Computed values

- wurtzite GaN (#186), nearest-neighbor V_N–Fe_Ga pair, charge +2, spin 2, about Cs symmetry, nucleus: Ga with 4 N at 1.94 to 1.97 Å, 3.03 Å from the atom with the most spin, mean of 2 alike: DFT-HSE06 nuclear quadrupole coupling constant (NQCC) of gallium-69 6.06 MHz, η 0.78, net spin within the atom's Voronoi cell 0.006 electrons, spin-up minus spin-down s occupation in the atom's PAW sphere 0.002 electrons, p-projected spin magnetization within the atom's PAW sphere 0.004 electrons, d-projected spin magnetization within the atom's PAW sphere 0.003 electrons
- monoclinic Ga2O3, As_O, charge 0, spin 1/2, on the O site with 3 Ga at a mean 1.91 Å, about Cs symmetry, nucleus: Ga with 4 O at 1.84 to 1.87 Å, 3.02 Å from the atom with the most spin, mean of 2 alike: PBEsol on HSE06 geometries (remark: this charge is never the stable one) nuclear quadrupole coupling constant (NQCC) of gallium-69 18.5 MHz, net spin within the atom's Voronoi cell 0.015 electrons